Simulation summary

formula  symmetry  system  method  E_vac − EF [eV]  measured
tetragonal tungsten disilicide  -  (001) surface plane, film thickness 11.7 Å  GGA-PBE  4.5  WSi2 (I4/mmm): work function = 4.7 eV (300 K)
Au3In  -  (100) film, about 7 Å thick  LDA  5.0  -
beta1-NiZn  -  (110) surface plane, film thickness 7.7 Å  vdW-DF2  4.4  -
TiNbSi4  Amm2  (010) surface, 3.5 Å film  GGA-PBE  4.8  -
titanium diantimonide  -  thin (101)-oriented layer, approximately 11 Å thick  GGA-PBEsol  4.3  -
LaIrSi₃  I4mm, no. 107  (100) surface plane, film thickness 4.3 Å  GGA-PBEsol  4.2  -
half-Heusler titanium nickel tin  -  (110) surface plane, film thickness 10.4 Å  GGA-PBEsol  4.4  -
PtPdSi₂  P2₁/m, no. 11  (010) surface plane, film thickness 5.4 Å  GGA-PBE  4.7  -